vdW-DF-cx run on L12 Fe3Pt finished: total magnetic moment per atom = 2.03 μ_B/atom [observed: saturation moment per atom = 2.24 μB (Cu3Au type, 0 K, ordered state)]
PBE+D3(BJ) run on α-As, [1-100] axis strained by +2.4%, remaining dimensions unchanged finished: mean nearest-neighbor separation = 2.546 Å, shortest As–neighbor distance in the first coordination shell = 2.546 Å, longest center-to-vertex distance in the As coordination polyhedron = 2.572 Å
DFT-PBE run on LiSbSe2 [P3m1, #156] (remark: doubtful) finished: electron effective mass m* = 0.10 m_e
DFT-PBEsol run on Ga3ScO6 [Cm, #8], biaxial ε∥ = -1.2%, (001) plane finished: electron effective mass m* = 0.31 m_e